* tetragonal AuSi3Sr (I4mm, No. 107), (100) facet, 8.8 Å film: r²SCAN+D3(BJ) (remark: doubtful) density of electronic states g(E) within roughly 0.2 eV on either side of the Fermi level 0.263 states/eV per atom
* Ni3Cd2Sn2 (C2/m), (110) surface, 3.9 Å film: DFT (PBE) density of electronic states g(E) within roughly 0.2 eV on either side of the Fermi level 0.722 states/eV per atom
* orthorhombic AuGe2Zn (Pmn21, No. 31): revPBE density of electronic states g(E) within roughly 0.2 eV on either side of the Fermi level 0.408 states/eV per atom
* tetragonal GeSiW (I4mm, No. 107), (100) facet, 6.5 Å film: r2SCAN meta-GGA density of electronic states g(E) within roughly 0.2 eV on either side of the Fermi level 0.702 states/eV per atom